{"formula": "Na5Sm4Si4O16F", "sg": "I-4", "xc": "r²SCAN", "maximum e33 over all directions [C/m²]": 0.16, "largest longitudinal piezoelectric charge coefficient [pC/N]": 1.8, "maximum shear piezoelectric coefficient d [pC/N]": 7.4, "absolute value of the hydrostatic piezoelectric modulus dh [pC/N]": 0.0, "largest longitudinal piezoelectric voltage constant [mV m/N]": 17.7, "largest squared thickness coupling factor [%]": 0.1}